Calculated properties

NpHO (R3̄m)
functional: r²SCAN
magnetic moment: 0.0 μB per atom

SrPd2Si2 (I4/mmm)
functional: r²SCAN
magnetic moment: 0.0 μB per atom

Al₂(CN₂)₃ (C2/m)
functional: r²SCAN
magnetic moment: 0.0 μB per atom

CsSc₁₇Hf₈Se₂₈S₁₄ (C2/m)
functional: r2SCAN+rVV10
magnetic moment: 0.0 μB per atom

Sb3AsTe2 (P3m1)
functional: r2SCAN+D4
magnetic moment: 0.0 μB per atom

MgNiSc2Te4 (Fd-3m)
functional: r2SCAN+rVV10
magnetic moment: 0.0 μB per atom

Ba₂LuSi₂O₂Se₄F₃ (P4/mmm)
functional: r²SCAN
magnetic moment: 0.0 μB per atom

hafnium(IV) nitride (Hf₃N₄) (P2₁/m)
functional: r²SCAN
magnetic moment: 0.0 μB per atom

Nb₄WReB₄ (P4/m)
functional: r²SCAN
magnetic moment: 0.0 μB per atom

Ta₂Mo₂O₁₁ (R3̄m)
functional: r²SCAN
magnetic moment: 0.0 μB per atom

LiGdMg14Se16 (I4/mmm)
functional: r²SCAN
remark: the magnetic order is undecided
magnetic moment: 0.0 μB per atom

ordered Hg₀.₅Cd₀.₅O (P4₁22)
functional: HSE
magnetic moment: 0.0 μB per atom

LiBaAgTe₂ (I4̄m2)
functional: r2SCANh
magnetic moment: 0.0 μB per atom

YZrPd₂ (Amm2)
functional: r²SCAN
magnetic moment: 0.0 μB per atom

Sm₂MgZrO₆ (P2₁/c)
functional: HSE
remark: 4f moments left out
magnetic moment: 0.0 μB per atom

ordered In₀.₅Ga₀.₅N (Pna2₁)
functional: r2SCAN+rVV10
magnetic moment: 0.0 μB per atom

ScGaO₃ (P6₃cm)
functional: r²SCAN
magnetic moment: 0.0 μB per atom

TaPd17Zn7Al7 (F-43m)
functional: r²SCAN
magnetic moment: 0.0 μB per atom

CaSc4InN3 (Cmcm)
functional: r²SCAN
magnetic moment: 0.0 μB per atom

RuPt₈ (P4/nmm)
functional: r²SCAN
magnetic moment: 0.0 μB per atom

Y5Ge3 (P63/mcm)
functional: r²SCAN
magnetic moment: 0.0 μB per atom

Hf₆Ag₂Hg₄N₃ (C2/m)
functional: r²SCAN
magnetic moment: 0.0 μB per atom

CaHf4N6 (C2)
functional: r²SCAN
magnetic moment: 0.0 μB per atom

AlSi₃C₃N (P3m1)
functional: r²SCAN
magnetic moment: 0.0 μB per atom